Calculated properties

1. gaseous GeF(dmamp), name: (1-dimethylamino-2-methyl-2-propoxo)fluorogermanium: ωB97M-V without VV10//ωB97X-D3(BJ) permanent dipole moment 4.86 D
2. gaseous Ga(guan)3, guan: N,N'-diisopropyl-2-dimethylamidoguanidinato: PBE0-D3(BJ) dipole moment μ 0.37 D, HOMO level -5.37 eV, calculated ΔE_HOMO-LUMO 5.13 eV, ZPVE 2290.2 kJ mol⁻¹, standard molar entropy at 298 K 1079 J/(mol K), calculated harmonic wavenumber of the strongest IR absorption band 1583 cm⁻¹
3. gaseous AlCl3, from the crystal with space group C2/m, 2 formula units per primitive cell: rev-vdW-DF2 permanent dipole moment 0.00 D, minimum harmonic wave number 140 cm⁻¹
4. an isolated pair of neutral Na and In atoms, lowest electronic state found, positive if the In end is positive: scalar-relativistic r2SCAN dipole moment μ at an interatomic distance of 1.1 Å -3.48 D, dipole moment μ at an interatomic distance of 1.2 Å -3.60 D, dipole moment μ at an interatomic distance of 1.3 Å -3.75 D, dipole moment μ at an interatomic distance of 1.4 Å -3.89 D, dipole moment μ at an interatomic distance of 1.5 Å -4.01 D, dipole moment μ at an interatomic distance of 1.6 Å -4.13 D
5. gaseous Te(OH), name: hydroxotellurium: ωB97M-V without VV10//ωB97X-D3(BJ) permanent dipole moment 1.36 D
6. gaseous HfO, name: hafnium monoxide: ωB97M-V without VV10//ωB97X-D3(BJ) permanent dipole moment 3.73 D
7. gaseous AlH2F: PBE0-D3(BJ) dipole moment μ 1.42 D, HOMO level -8.81 eV, calculated ΔE_HOMO-LUMO 7.37 eV, ZPVE 40.1 kJ mol⁻¹, standard molar entropy at 298 K 241 J/(mol K), calculated harmonic wavenumber of the strongest IR absorption band 623 cm⁻¹
8. gaseous FeBr2(CO)2, name: dibromodicarbonyliron: ωB97M-V without VV10//ωB97X-D3(BJ) permanent dipole moment 3.93 D
9. Nb + Te system (two neutral atoms in free space), lowest electronic state found, positive if the Te end is positive: scalar-relativistic r2SCAN dipole moment μ at an interatomic distance of 0.35 Å -2.26 D, dipole moment μ at an interatomic distance of 0.4 Å -1.42 D, dipole moment μ at an interatomic distance of 0.45 Å -2.47 D, dipole moment μ at an interatomic distance of 0.5 Å -3.90 D, dipole moment μ at an interatomic distance of 0.6 Å 0.42 D, dipole moment μ at an interatomic distance of 0.7 Å 0.30 D
10. K + Zr system (two neutral atoms in free space), lowest electronic state found, positive if the Zr end is positive: scalar-relativistic r2SCAN dipole moment μ at an interatomic distance of 0.25 Å 2.29 D, dipole moment μ at an interatomic distance of 0.3 Å 1.69 D, dipole moment μ at an interatomic distance of 0.35 Å 0.70 D, dipole moment μ at an interatomic distance of 0.4 Å 0.92 D, dipole moment μ at an interatomic distance of 0.45 Å 0.73 D, dipole moment μ at an interatomic distance of 0.5 Å 0.57 D
11. gaseous Hf(CH2SiH2CH2SiH2(cyclo[CHCHCHCHCH]))Cl3: ωB97X-D3(BJ) total dipole moment 3.85 D
12. gaseous IrCp(CO)(NMe3), name: carbonyl(cyclopentadienyl)(trimethylamine)iridium: ωB97M-V without VV10//ωB97X-D3(BJ) permanent dipole moment 4.51 D
13. gaseous Ag(OtBu): PBE0-D3(BJ) dipole moment μ 3.84 D, HOMO level -6.28 eV, calculated ΔE_HOMO-LUMO 3.58 eV, ZPVE 325.6 kJ mol⁻¹, standard molar entropy at 298 K 372 J/(mol K), calculated harmonic wavenumber of the strongest IR absorption band 3092 cm⁻¹
14. gaseous BCl2OCH3: ωB97X-D3(BJ) total dipole moment 2.48 D
15. gaseous Ti(C5Me5)(C5H7N2)Cl2 (C5H7N2 has SMILES Cc1cc(C)[n-]n1), from the crystal with space group P-1, 2 formula units per primitive cell: rev-vdW-DF2 permanent dipole moment 5.56 D, ⟨Ti–Cl⟩ 2.277 Å, ⟨Ti–N⟩ 2.042 Å, ⟨Ti–C⟩ 2.377 Å
16. gaseous AlH2(NEtMe2), name: (ethyldimethylamine)dihydridoaluminium: ωB97M-V without VV10//ωB97X-D3(BJ) permanent dipole moment 5.31 D
17. gaseous AlMe2F, name: fluorodimethylaluminium: ωB97M-V without VV10//ωB97X-D3(BJ) permanent dipole moment 1.91 D
18. gaseous Hf(vinyl)(OMe)3, name: trimethoxo(vinyl)hafnium: ωB97M-V without VV10//ωB97X-D3(BJ) permanent dipole moment 1.92 D
19. gaseous Ti(C6H7N2)2(NMe2)2 (C6H7N2 has SMILES CN=c1cccc[n-]1), from the crystal with space group Fdd2, 2 formula units per primitive cell: rev-vdW-DF2 permanent dipole moment 0.61 D, ⟨Ti–N⟩ 2.083 Å
20. gaseous GeCpCl3: PBE0-D3(BJ) dipole moment μ 2.60 D, HOMO level -7.07 eV, calculated ΔE_HOMO-LUMO 5.08 eV, ZPVE 231.2 kJ mol⁻¹, standard molar entropy at 298 K 428 J/(mol K), calculated harmonic wavenumber of the strongest IR absorption band 790 cm⁻¹
21. gaseous [Nb(NMe2)5]2: PBE0-D3(BJ) dipole moment μ 0.06 D, HOMO level -5.43 eV, calculated ΔE_HOMO-LUMO 4.71 eV, ZPVE 2156.9 kJ mol⁻¹, standard molar entropy at 298 K 1129 J/(mol K), calculated harmonic wavenumber of the strongest IR absorption band 2969 cm⁻¹
22. gaseous PtO2, name: platinum dioxide: ωB97M-V without VV10//ωB97X-D3(BJ) permanent dipole moment 0.00 D
23. gaseous Ga(MeCp)3: PBE0-D3(BJ) dipole moment μ 0.55 D, HOMO level -5.97 eV, calculated ΔE_HOMO-LUMO 5.17 eV, ZPVE 872.8 kJ mol⁻¹, standard molar entropy at 298 K 614 J/(mol K), calculated harmonic wavenumber of the strongest IR absorption band 847 cm⁻¹
24. gaseous Re(CF3)(CO)5: PBE0-D3(BJ) dipole moment μ 3.26 D, HOMO level -8.22 eV, calculated ΔE_HOMO-LUMO 5.89 eV, ZPVE 148.1 kJ mol⁻¹, standard molar entropy at 298 K 540 J/(mol K), calculated harmonic wavenumber of the strongest IR absorption band 2137 cm⁻¹
25. gaseous AsO2I, name: iododioxoarsenic: ωB97M-V without VV10//ωB97X-D3(BJ) permanent dipole moment 3.38 D
26. La + W system (two neutral atoms in free space), lowest electronic state found, positive if the W end is positive: scalar-relativistic r2SCAN dipole moment μ at an interatomic distance of 0.9 Å 0.94 D, dipole moment μ at an interatomic distance of 1 Å -0.17 D, dipole moment μ at an interatomic distance of 1.1 Å -1.61 D, dipole moment μ at an interatomic distance of 1.2 Å -1.88 D, dipole moment μ at an interatomic distance of 1.3 Å -1.51 D, dipole moment μ at an interatomic distance of 1.4 Å -1.45 D
27. Cu + Mo system (two neutral atoms in free space), lowest electronic state found, positive if the Mo end is positive: scalar-relativistic r2SCAN dipole moment μ at an interatomic distance of 2.2 Å 1.30 D
28. an isolated pair of neutral Mg and Ca atoms, lowest electronic state found, positive if the Ca end is positive: scalar-relativistic r2SCAN dipole moment μ at an interatomic distance of 0.4 Å 0.15 D, dipole moment μ at an interatomic distance of 0.45 Å -0.37 D, dipole moment μ at an interatomic distance of 0.5 Å -0.54 D, dipole moment μ at an interatomic distance of 0.6 Å 2.97 D, dipole moment μ at an interatomic distance of 0.7 Å 3.35 D, dipole moment μ at an interatomic distance of 0.8 Å 3.23 D
29. gaseous Sb(CF3)Cl2, name: dichloro(trifluoromethyl)antimony: ωB97M-V without VV10//ωB97X-D3(BJ) permanent dipole moment 2.61 D
30. Sc + I system (two neutral atoms in free space), lowest electronic state found, positive if the I end is positive: scalar-relativistic r2SCAN dipole moment μ at an interatomic distance of 2 Å -1.53 D, dipole moment μ at an interatomic distance of 2.2 Å -2.94 D, dipole moment μ at an interatomic distance of 2.4 Å -3.34 D
31. gaseous IrH(SiHCl2)(C2H4)Cp: ωB97X-D3(BJ) total dipole moment 5.26 D
32. gaseous GeMe2F2, name: difluorodimethylgermane: ωB97M-V without VV10//ωB97X-D3(BJ) permanent dipole moment 3.57 D